Computed values

| Compound | Symmetry | Case | Functional | Result |
|---|---|---|---|---|
| InLa$_{12}$Sn$_{3}$ | P4/mmm, no. 123 | tin-site arsenic (site 1 of 2), 1 in 6 | PET-MAD-S 1.6 (machine-learned potential) | substitution energy E$_{sub}$ -0.1 eV |
| Hf2SSe3 | - | sheet | r²SCAN | a-axis length 3.742 Å; lattice parameter b 6.479 Å; thickness excluding van der Waals radii 3.147 Å |